DFT results

HSE06 hybrid DFT run on Ba2BiI in R-3m finished: bulk modulus = 19 GPa